Computed values

Calculations on a (100)-oriented surface of Ca₂Zr₃O₈ in C2/m (15.7 Å film) with PBEsol yield a surface energy of 0.75 J/m².

Calculations on Ca₃RhCu in Pmmn with GAM (remark: doubtful: it relaxed to a cell whose proportions differ from the given one's by over 8%) yield a density of states within about 0.2 eV of the Fermi level of 0.608 states/eV per atom.